Compound & Symmetry & Case & Method & Remark & Result \\
\hline
Cd4TeSe3 & Pmm2 & In on Cd's site, site 1a at 0 0 0 & hybrid DFT (HSE06) & - & ε(1+/0) − E$_v$ 1.27 eV; E$_c$ − ε(1+/0) 0.01 eV \\
AgAl(SO4)2 & C2/m & (001) surface, ending in half a plane of Ag over O, from the bulk band edges & hybrid DFT (HSE06) & - & electron affinity 1.24 eV \\
Hg$_2$GeSiAs$_4$ & I-4, #82 & Sb$_{Ge}$ & hybrid DFT (HSE06) & - & ε(1+/0) − E$_v$ 0.09 eV; E$_c$ − ε(1+/0) 0.00 eV \\
Be$_2$PN$_3$ & Cmc2$_1$, #36 & Cu$_{Be}$ & r2SCAN with HSE06 band edges & - & full width at half maximum of the emission band at 300 K for electron capture at charge 0 0.59 eV \\
PbI2 & P63mc & - & r2SCAN+rVV10 & - & E$_{exf}$ per unit area 11.4 meV/Å^2; E$_{exfol}$/atom 68 meV atom⁻¹; ionisation energy of the monolayer 6.62 eV \\
Ag$_2$CaSiSe$_4$ & I222, #23 & F$_{Se}$, in the growth regime where the defect forms most readily & r2SCAN+rVV10 with HSE06 band edges & - & midgap formation energy 1.46 eV \\
CuYOSe & P4/nmm, #129 & V$_{Cu}$ & hybrid DFT (HSE06) & - & ε(0/1-) − E$_v$ 0.04 eV; E$_c$ − ε(0/1-) 2.39 eV \\
CuRb$_4$Si$_2$O$_7$(01-1) surface & P-1, #2 & O termination above Rb & DFT (r2SCAN) & - & magnetic moment within the atomic spheres of the uppermost Cu atoms 0.61 Bohr magnetons \\
BaSi$_6$ON$_8$ & Imm2, #44 & V$_{O}$ & r2SCAN with HSE06 band edges & further charges may be stable & ZPL (h⁺ capture at q = -1) 4.68 eV; reorganization energy for hole capture by the q = -1 defect 0.89 eV; mean phonon energy E$_{ph}$ for capture of a hole by the -1 charge state 85 meV; lower bound on the HR factor for hole capture at charge -1 10.5; classical barrier for nonradiative hole capture in charge state -1 4.02 eV; peak emission energy E$_{em}$ for hole capture at charge -1 (if radiative) 3.79 eV \\
Sc$_2$TeSe$_2$ & Immm, #71 & F$_{Te}$, in the growth regime where the defect forms most readily & r2SCAN+rVV10 with HSE06 band edges & - & midgap formation energy 1.05 eV \\
Sr2SnGe & P21/m & (001) surface, ending in Sr over Ge & DFT (r2SCAN) & - & surface energy γ 0.90 J m-2 \\
IrRhTi$_2$As$_2$ & Pm, #6 & N$_{As}$, 1b position, fractional coordinates 0.12, 0.5, 0.88 & r2SCAN with HSE06 band edges & - & ZPL (h⁺ capture at q = -1) 0.93 eV; reorganization energy for hole capture by the q = -1 defect 0.43 eV; mean phonon energy E$_{ph}$ for capture of a hole by the -1 charge state 15 meV; lower bound on the HR factor for hole capture at charge -1 28.4; classical barrier for nonradiative hole capture in charge state -1 0.14 eV; peak emission energy E$_{em}$ for hole capture at charge -1 (if radiative) 0.50 eV \\
NbMnS$_5$(100) surface & P2$_1$/m, #11 & S termination above S, S and Nb & r2SCAN+rVV10 & - & work of cleavage 22.2 meV/Å^2; directionally averaged tensile surface stress 0.0 N/m \\
SnGeO$_4$ & I4$_1$md, #109 & F$_{O}$, 8b position, fractional coordinates 0, 0.19, 0.73 & hybrid DFT (HSE06) & - & ε(1+/0) − E$_v$ 3.04 eV; E$_c$ − ε(1+/0) 0.01 eV \\
C2H9BKN & P21/c & N vacancy & r2SCAN+rVV10 with HSE06 band edges & - & ZPL (h⁺ capture at q = -1) 3.29 eV; reorganization energy for hole capture by the q = -1 defect 1.62 eV; peak emission energy E$_{em}$ for hole capture at charge -1 (if radiative) 1.67 eV; FWHM at 300 K of the luminescence from hole capture by a centre of charge -1 0.92 eV \\
strontium trisulfide & P-42$_1$m, #113 & neutral V$_{Sr}$, Sr-rich & DFT (r2SCAN) & - & defect formation enthalpy ΔH$_f$ 6.49 eV \\
diamond cubic Si & Fd-3m & Ga on Si's site next to Ga on Si's site & hybrid DFT (HSE06) & - & ε(0/1-) − E$_v$ 0.54 eV; E$_c$ − ε(0/1-) 0.60 eV; ε(1-/2-) − E$_v$ 0.90 eV; E$_c$ − ε(1-/2-) 0.25 eV \\
Sn$_2$TeSe(01-15) surface & R3m, #160 & a half-occupied layer of SnTe termination above Sn & r2SCAN+rVV10 & - & E$_{vac}$ − E$_F$ 3.92 eV \\
chalcopyrite copper iron sulfide(101) surface & - & a half-occupied layer of S termination above Fe, S and Cu & DFT (r2SCAN) & - & magnetic moment within the atomic spheres of the uppermost Fe atoms 3.12 Bohr magnetons \\
monoclinic Y2O3 & C2/m & interstitial Y, in the growth that favours it most & r2SCAN with HSE06 band edges & - & midgap formation energy -0.53 eV \\
Si5O(PO4)6 & R-3 & S on O's site, site 18f at 0.02 0.82 0.41 & hybrid DFT (HSE06) & - & ε(1+/0) − E$_v$ 0.83 eV; E$_c$ − ε(1+/0) 7.01 eV \\
Bi3GaO6 & Cmc21 & (130) surface, ending in O over Bi2O, from the bulk band edges & DFT (r2SCAN) & - & electron affinity 2.56 eV \\
InCa$_2$LiGe$_2$(101) surface & Pnma, #62 & Li termination above LiGe & DFT (r2SCAN) & - & directionally averaged tensile surface stress 0.4 N/m \\
hexagonal gadolinia(10-11) surface & P-3m1, #164 & a half-occupied layer of O termination above Gd, from the bulk band edges & DFT (r2SCAN) & - & VBM depth below vacuum 6.01 eV \\
CsCdBr3 & P63/mmc & Cd vacancy & r2SCAN+rVV10 with HSE06 band edges & further charges may be stable & full width at half maximum of the emission band at 300 K for electron capture at charge -1 0.66 eV \\
Rb$_2$Se$_5$(001) surface & P2$_1$2$_1$2$_1$, #19 & Se termination above RbSe & r2SCAN+rVV10 & - & directionally averaged tensile surface stress 0.1 N/m \\
CoCuF$_4$(111) surface & Cmmm, #65 & 2 F termination above CuCo, from the bulk band edges & hybrid DFT (HSE06) & - & VBM depth below vacuum 7.87 eV \\
Zr$_{13}$S$_{24}$ & P-1, #2 & - & DFT (r2SCAN) & - & formation energy from the elements -1.80 eV per atom \\
YBa$_2$HO$_3$ & P4/nmm, #129 & V$_{O}$, 2c site (0.25, 0.25, 0.92) & DD-RSH-CAM & - & ε(1-/2-) − E$_v$ 5.35 eV; E$_c$ − ε(1-/2-) 0.45 eV \\
3C-silicon carbide & - & Cr$_{Si}$ & r2SCAN with HSE06 band edges & - & zero-phonon energy for electron capture at a centre of charge +1 1.64 eV; relaxation energy for electron capture in charge state +1 0.34 eV; average phonon energy ⟨ħω⟩ for electron trapping at a defect of charge +1 93 meV; lower bound to the Huang-Rhys S factor for electron capture at a centre in charge state +1 3.7; classical electron capture barrier for charge state +1 1.23 eV; vertical emission energy for radiative electron capture by the +1 state 1.30 eV \\
InScS$_2$(0001) surface & R-3m, #166 & a half-occupied layer of In termination above S & DFT (r2SCAN) & - & out-of-plane displacement of outer indium atoms (positive away from the slab centre) -0.42 Å \\
linnaeite (tricobalt tetrasulfide) & - & (100) facet, 2 S termination above 2 Co, from the bulk band edges & DFT (r2SCAN) & - & VBM depth below vacuum 5.94 eV \\